| formula | symmetry | system | method | remark | result |
|---|---|---|---|---|---|
| tetragonal BaTiO3 | P4mm | -3% uniaxial strain along [001], other dimensions held | rigid-ion Morse (force field) | doubtful | E_strained − E_unstrained 8.989 meV atom⁻¹; uniaxial stress (+ tensile, − compressive) -7.888 GPa |
| monoclinic WCrO6 | P21, No. 4 | +1.8% shear strain between [001] and [100] | PBEsol | - | E_strained − E_unstrained 0.713 meV atom⁻¹; shearing stress 0.981 GPa |
| orthorhombic Zr4CN3 | Cmmm, No. 65 | +2% uniaxial strain along [001], other dimensions held | PBE | doubtful | E_strained − E_unstrained 6.385 meV atom⁻¹ |
| monoclinic Ag2Cu3InSn2 | Pm, No. 6 | +2% uniaxial strain along [010], other dimensions held | MACE-MPA-0 (machine-learned potential) | - | E_strained − E_unstrained 1.985 meV atom⁻¹; uniaxial stress (+ tensile, − compressive) 1.652 GPa |
| Bi2O2Se | I4/mmm | -2.4% uniaxial strain along [001], other dimensions held | PBEsol+D3(BJ) | - | E_strained − E_unstrained 4.828 meV atom⁻¹; uniaxial stress (+ tensile, − compressive) -3.653 GPa |
| SiGeC14 | Imm2 | +0.75% biaxial strain in the (100) plane | GFN1-xTB (tight binding) | - | E_strained − E_unstrained 2.148 meV atom⁻¹; avg. in-plane stress (+ = tension) 6.383 GPa |
| triclinic Y6NiI10 | P-1, No. 2 | +0.75% uniaxial strain along [001] | PET-OMat-S (machine-learned potential) | - | E_strained − E_unstrained 0.215 meV atom⁻¹; uniaxial stress (+ tensile, − compressive) 0.222 GPa |
| rhombohedral ordered ZnS0.6Se0.4 | R3m, No. 160 | +3% biaxial strain in the (10-10) plane | Stillinger-Weber (force field) | - | E_strained − E_unstrained 13.80 meV atom⁻¹; avg. in-plane stress (+ = tension) 3.431 GPa |
| monoclinic ordered Na0.5Li0.5Sn2As2 | P2/m, No. 10 | +1.6% biaxial strain in the (001) plane, other dimensions held | PET-OMAD-S (machine-learned potential) | - | E_strained − E_unstrained 4.052 meV atom⁻¹; avg. in-plane stress (+ = tension) 1.618 GPa |
| monoclinic AgCu3Ni2Sn2 | Pm, No. 6 | +1% biaxial strain in the (001) plane | SevenNet-l3i5 (machine-learned potential) | - | E_strained − E_unstrained 1.278 meV atom⁻¹; avg. in-plane stress (+ = tension) 1.323 GPa |
| LiAgGa2S4 | I-42m | +1.2% biaxial strain in the (001) plane | PET-OMat-S+D3(BJ) (machine-learned potential) | - | E_strained − E_unstrained 1.469 meV atom⁻¹; avg. in-plane stress (+ = tension) 0.973 GPa |
| CaAuAs | P63/mmc | +2% biaxial strain in the (10-10) plane, other dimensions held | PET-OMat-S (machine-learned potential) | - | E_strained − E_unstrained 7.227 meV atom⁻¹; avg. in-plane stress (+ = tension) 2.368 GPa |
| CaSnO2 | - | 2D sheet, +0.8% biaxial strain in its plane | PBE | - | E_strained − E_unstrained 0.572 meV atom⁻¹; average in-plane stress (tensile positive) 0.347 N/m |
| trigonal ordered W0.5Mo0.5S1.75Te0.25 | P3m1, No. 156 | +2.25% biaxial strain in the (0001) plane, other dimensions held | PET-OMAD-S+D3(BJ) (machine-learned potential) | - | E_strained − E_unstrained 15.40 meV atom⁻¹; avg. in-plane stress (+ = tension) 6.142 GPa |
| Sn4GeS5Se5 | P3m1 | -2% uniaxial strain along [11-20] | PET-OMat-S+D3(BJ) (machine-learned potential) | - | E_strained − E_unstrained 2.829 meV atom⁻¹; uniaxial stress (+ tensile, − compressive) -1.912 GPa |
| trigonal PbGeCSi | P3m1, No. 156 | -2.4% biaxial strain in the (0001) plane | PET-OMAD-S (machine-learned potential) | - | E_strained − E_unstrained 13.12 meV atom⁻¹; avg. in-plane stress (+ = tension) -4.636 GPa |